1. gas-phase dissociation SiCl2(NMe2)2 → SiCl(NMe2)2 + Cl: CCSD(T)//ωB97X-D3(BJ) (remark: not checked against measurements) bond dissociation energy at 0 K 4.93 eV
2. amorphous In-Ga-Zn oxide (In:Ga:Zn = 1:3:2), O atom (of those within 4 Å) whose 1s level changes most at interstitial H (charge -1): LAK on r²SCAN geometries (remark: such values missed their lab check; a learned potential made the glass; some sites aren't minima in HSE06; some sites include a lasting rearrangement of the glass; most sites probably have a lower form) size of the quadrupole coupling C_Q of ¹⁷O (mean over the 3 sites where it's bonded to 1 In, 2 Ga and 1 Zn) 2.15 MHz, size of the quadrupole coupling C_Q of ¹⁷O (mean over the 6 sites where it's bonded to 1 In, 1 Ga and 1 Zn) 3.97 MHz, size of the quadrupole coupling C_Q of ¹⁷O (mean over the 4 sites where it's bonded to 1 In, 1 Ga and 2 Zn) 2.69 MHz
3. single Cr atom adsorbed at the B step edge (triangular microfacet) of Pt(111): transition-state theory on r²SCAN+rVV10 with PBEsol's prefactor (remark: this method missed its lab check on barriers; the slab's magnetism may be an artefact) rate per path of hopping on the terrace (25 °C) 5.1e+09 s⁻¹, rate per path of hopping on the terrace (100 °C) 1.8e+10 s⁻¹, rate per path of hopping on the terrace (250 °C) 7.6e+10 s⁻¹
4. an O vacancy near the interface of amorphous Al2O3 on SnO(001), 0.8 Å into the amorphous Al2O3 from interface 2, at a site bonded to 2 Al: HSE06+D3(BJ) (remark: one site in one model; includes a wider rearrangement of the stack; not converged with the cell's size; a lower structure may be missing; this method missed its lab check) effective correlation energy U (charge +1) -0.71 eV